Calculated properties

Sn2W2Te3S5 (space group P1) | HSE06 (remark: doubtful: it includes the strain energy of another functional's geometry) | energy of mixing from WSnTe4 and WSnS4 in the Cm structure: 0.234 meV/atom
Zr5BN4 (space group I4/m), hafnium incorporated on the zirconium sublattice (HfZr) (next to 1 B and 5 N), 1 in 15 | r2SCAN | density of states within about 0.4 eV of the Fermi level: 0.265 states/eV per atom
Ga3N2As (space group P3m1), neutral nitrogen vacancy (VN) (site 3 of 4), 36-atom cell, from the pure elements | PET-OMat-S (machine-learned potential) | formation energy: 2.55 eV
MoHf2Si2 (space group P4/mbm), (1 0 0) facet, 13.2 Å film | optB88-vdW | density of states within about 0.2 eV of the Fermi level: 0.659 states/eV per atom
Ir5Ru9 (space group P3m1) | HSE06 | formation energy: 0.00 eV/atom
PtNi2Cu3Al6 (space group P4mm), neutral Al vacancy (site 1 of 6), 48-atom cell | PBEsol | density of states within about 0.4 eV of the Fermi level: 0.303 states/eV per atom
Pt5CoW2 (space group Amm2) | PBEsol+DMFT | largest lasting moment of a d shell in the paramagnet: 0.372 μB | largest instantaneous moment of a d shell: 1.525 μB | mass enhancement of the quasiparticles: 1.208
YPd2Zn4 (space group P42/mnm) | PBEsol | density of states within about 0.4 eV of the Fermi level: 0.366 states/eV per atom | shear modulus (Hill average): 30.03 GPa | Young's modulus (Hill average): 82.82 GPa | elastic constant C11: 140.2 GPa | elastic constant C12: 100.4 GPa | elastic constant C13: 92.26 GPa